Simulation summary

Task: estimate the MACE-MPA-0 (machine-learned potential) result for tetragonal La₂Pt₄AlGeSi₂ (No. 99) (1 + 1 superlattice).
Answer: bulk modulus K 112 GPa

Task: estimate the PBEsol result for trigonal Pb₄MnFeSe₄Te₂ (No. 156) (2 + 2 superlattice).
Answer: crystallographic density D_x 8.039 g cm⁻³, average nearest-neighbor distance 2.878 Å, a 4.154 Å, unit cell dimension c 41.76 Å, mean Mn–neighbor distance (6 nearest neighbors) 2.799 Å and mean Fe–neighbor distance (6 nearest neighbors) 2.743 Å

Q: What does vdW-DF2 give for a sheet of TiS2 (two layers, turned 180°, S over Ti)?
A: The electron affinity is 5.90 eV.

Q: What does PBEsol give for monoclinic ZrSnS₃Te (No. 4) (4 + 4 superlattice) (remark: doubtful)?
A: The hole effective mass m_h* harmonically averaged over directions is 2.414 mₑ.

Q: What does PBEsol give for rutile VO2 (P42/mnm)?
A: The enthalpy of formation is -2.47 eV per atom.
Measurements on VO2 (P42/mnm) find a formation enthalpy of -713 kJ/mol, or -2.46 eV/atom (tetragonal).

Task: estimate the r2SCAN+D3(BJ) result for trigonal TaNbSeSTe₂ (No. 156) (2 + 2 superlattice).
Answer: crystallographic density D_x 7.379 g cm⁻³, average nearest-neighbor distance 2.620 Å, a 3.533 Å, unit cell dimension c 26.65 Å, mean S–neighbor distance (3 nearest neighbors) 2.475 Å and mean Se–neighbor distance (3 nearest neighbors) 2.585 Å

Q: What does PBE+D3(BJ) give for a two-dimensional structure of WSSe (two layers, parallel, Se over W) (remark: doubtful)?
A: The ionization potential is 5.69 eV.

Task: estimate the GFN1-xTB (tight binding) result for trigonal ordered Al₀.₅Ga₀.₅As (No. 156) (3 + 3 superlattice).
Answer: atomic volume 22.8 Å^3/atom

Q: What does PBEsol give for Mn2SbAs (P-6m2) (1 + 1 superlattice)?
A: The N(E) within ~0.4 eV of E_F is 0.716 states/eV per atom, the spin polarisation in the vicinity of the Fermi level is -26.11 % and the maximum spin magnetic moment on a single atom is 2.765 Bohr magnetons.

Task: estimate the LDA result for trigonal In₃GaTe₂S₂ (No. 156).
Answer: theoretical VBM–CBM gap 0.22 eV

Task: estimate the LDA result for a sheet of BP (two layers, turned 180°, B over B).
Answer: electron affinity 5.16 eV

Q: What does r2SCAN+D3(BJ) give for a two-dimensional structure of InS (two layers, turned 180°, S over a hollow)?
A: The electron affinity is 4.61 eV.

Task: estimate the PBEsol result for trigonal ordered Al₀.₅Ga₀.₅N (No. 156) (2 + 2 superlattice).
Answer: crystallographic density D_x 4.744 g cm⁻³, average nearest-neighbor distance 1.911 Å, a 3.147 Å, unit cell dimension c 10.18 Å, mean Ga–neighbor distance (4 nearest neighbors) 1.938 Å and mean Al–neighbor distance (4 nearest neighbors) 1.905 Å

Q: What does r2SCAN give for SnGeSi2O8 (Pm) (2 + 2 superlattice) (remark: doubtful: it includes the strain energy of another functional's geometry)?
A: The enthalpy of formation is -2.28 eV per atom.

Q: What does SevenNet-l3i5 (machine-learned potential) give for trigonal Mg₂LiAu (No. 164) (3 + 3 superlattice)?
A: The Voigt–Reuss–Hill shear modulus is 8.78 GPa, the modulus of elasticity (Hill average) is 24.71 GPa, the Hill-averaged Poisson ratio is 0.407, the longitudinal acoustic velocity (polycrystalline average) is 3.159 km s⁻¹, the polycrystalline transverse sound velocity is 1.251 km s⁻¹ and the Debye temperature from elastic constants is 159.0 K.

Q: What does MACE-MPA-0 (machine-learned potential) give for HfZrV2Si2Ge2 (Pmm2) (2 + 2 superlattice) (remark: doubtful: it relaxed to a cell whose proportions differ from the given one's by over 8%)?
A: The atomic volume is 16.7 Å^3/atom.

Q: What does PBE+D3(BJ) give for monoclinic In₂GaAlSb₄ (No. 6)?
A: The theoretical VBM–CBM gap is 0.00 eV.

Q: What does PBEsol give for rhombohedral ScYInGaN₄ (No. 160) (1 + 1 superlattice)?
A: The atomic volume is 11.8 Å^3/atom.

Task: estimate the LDA result for a two-dimensional structure of CrPCl.
Answer: magnetic moment per atom 0.67 μ_B/atom

Task: estimate the r2SCAN result for monoclinic Co₄NiPtCu₂ (No. 10) (1 + 1 superlattice).
Answer: magnetic moment per atom 1.05 μ_B/atom

Q: What does vdW-DF give for B2 LiMg (No. 221)?
A: The Hill-averaged Poisson ratio is 0.210, the longitudinal acoustic velocity (polycrystalline average) is 6.272 km s⁻¹, the polycrystalline transverse sound velocity is 3.802 km s⁻¹ and the Debye temperature from elastic constants is 456.3 K.

Task: estimate the vdW-DF2 result for a two-dimensional structure of ScSbSeTe₂ (two layers, turned 180°, Te over Sc) (remark: doubtful: the smearing may have much effect on the result).
Answer: ionization potential 5.86 eV

Task: estimate the PBE result for trigonal HfMoCN (No. 164) (2 + 2 superlattice).
Answer: N(E) within ~0.4 eV of E_F 0.573 states/eV per atom, Voigt–Reuss–Hill shear modulus 139.7 GPa, modulus of elasticity (Hill average) 356.6 GPa, c11 414.9 GPa, c12 109.6 GPa and c13 221.9 GPa

Task: estimate the PBE result for Pb2GeSn (P3m1).
Answer: enthalpy of formation 0.23 eV per atom